Simulation summary

With PBE, we obtain for PdNi3Ge2Si2 (#6) ((001) biaxial strain, ε = +1%) a maximum first-shell Si–neighbour separation r_max of 2.903 Å and a perpendicular strain ε_⊥ along the (001) normal of -1.151 %. With LDA, we obtain for ZrTiSiGe (#6) (P = 12 GPa) a maximum first-shell Si–neighbour separation r_max of 2.837 Å and a change in cell volume of -6.644 %.